First-principles data

- hafnium zirconium tin selenide HfZrSn2Se8, nanosheet: PBEsol electron affinity 5.23 eV